* MgZnS2 (I-42d, tetragonal): HSE06 (remark: doubtful: it includes the strain energy of another functional's geometry) ΔE relative to R3m -4.93 meV/atom
* Sr8CoIrAu2 (I4/mmm, tetragonal): SevenNet-0 (machine-learned potential) S-wave velocity of the polycrystalline material 1.363 km/s, θ_D^el 137.9 K
* LiSrAs (P63/mmc): WC formation energy from the elements -1.04 eV atom⁻¹
* SnGe5C2 (R3m, rhombohedral): HSE06 average volume per atom 18.6 A^3/atom
* Hf2CuPdAl2 (C2/m): SevenNet-0 (machine-learned potential) lowest optical phonon frequency at Γ (imaginary shown as negative) 50.83 cm^-1
* PbZnS2 (R-3m): HSE06 computed E_gap 0.71 eV
* MnNiO2 (Cmmm, orthorhombic), at a pressure of 4 GPa: SevenNet-0 (machine-learned potential) (remark: without LO-TO splitting) ω_max(Γ) 430 cm^-1
* Zr4PdAu (Cmmm): r2SCAN average DOS within approximately ±0.2 eV of the Fermi level 0.575 states/eV per atom, Drude plasma energy ħω_p averaged over directions 3.690 eV, directionally averaged resistivity–mean free path product 19.34 10⁻¹⁶ Ω m²
* silver aluminium diselenide (R-3m, rhombohedral): HSE06 lowest optical phonon frequency at Γ (imaginary shown as negative) 35.29 cm^-1
* Sc2YAlN4 (P3m1, trigonal): PBEsol lowest optical phonon frequency at Γ (imaginary shown as negative) 133.3 cm^-1, average high-frequency dielectric constant 6.803, orientationally averaged refractive index in the long-wavelength limit 2.608
* PtNi2Al (I-4m2, tetragonal): PBEsol formation energy from the elements -0.54 eV atom⁻¹
* Ba4CaO5 (I4/m): rigid-ion Morse (force field) bulk modulus B_0 63 GPa